compound, space group, method, share of sunlight that a flat surface absorbs [%], plasmonic quality −ε1/ε2 at 800 nm, reflectance at 800 nm [%], transmittance of daylight through a film 10 nm thick [%], contrast of the reflectance between polarisations at 800 nm [points], ratio of the second-greatest to the greatest of the three principal plasma energies
Li12Zn3Al3Sn2, R3m, r2SCAN meta-GGA, 42, 1.09, 70, 48, 4, 1